Calculated properties

When an isolated pair of neutral Li and Pd atoms (lowest electronic state found, spin-unrestricted) is calculated with scalar-relativistic r²SCAN, the total spin squared ⟨S²⟩ at an interatomic distance of 0.1 Å is 0.76, the total spin squared ⟨S²⟩ at an interatomic distance of 0.125 Å is 0.76, the total spin squared ⟨S²⟩ at an interatomic distance of 0.15 Å is 0.76, the total spin squared ⟨S²⟩ at an interatomic distance of 0.2 Å is 0.76, the total spin squared ⟨S²⟩ at an interatomic distance of 0.25 Å is 0.75 and the total spin squared ⟨S²⟩ at an interatomic distance of 0.3 Å is 0.75.

When the gas-phase dissociative ionization e⁻ + TiCpMe3 → TiMe3⁺ + Cp + 2 e⁻ is calculated with r²SCAN-D4//ωB97X-D3(BJ) (remark: not checked against measurements), the thermochemical threshold Eth(0 K) is 10.49 eV.

We ran optB88-vdW//r²SCAN+rVV10 on the reaction C4H9S* + NH3 → BuSH + NH2* at a full inhibitor layer of butanethiol (bound by BuSH → C4H9S* + ½ H2; 6.1 per nm²) on bare Cu(111) (1.48 nm² cell) (remark: r2SCAN+rVV10 missed its lab check on layers' densities and losses) and found that its final-state energy with products adsorbed, relative to reactants at infinite separation is 1.47 eV, its net reaction energy with reactants and products at infinite separation is 2.37 eV and its energy of desorption of the volatile product is 0.90 eV.

When the nearest metal to an H on metal at an O vacancy holding one H (charge -1; with two electrons trapped on metals) in Ga-Zn-O in the amorphous phase (Ga:Zn at. ratio 1:5) is calculated with r²SCAN ΔSCF (remark: not checked against measurements; a learned potential made the glass; without the cell's charged background, about 0.2 eV higher per unit of positive charge; some sites may ionize in a larger cell; most sites are probably less stable than at charge +1), the site-averaged Zn 2p CLS (5 Zn sites, site BE minus mean Zn BE in the defect-free film) is 0.08 eV, the min. ΔBE(Zn 2p) (5 Zn sites, vs. mean Zn BE of the defect-free film) is -0.25 eV and the Zn 2p core-level binding energy shift relative to the Zn average in the defect-free film (maximum over 5 sites where the atom is Zn) is 0.46 eV.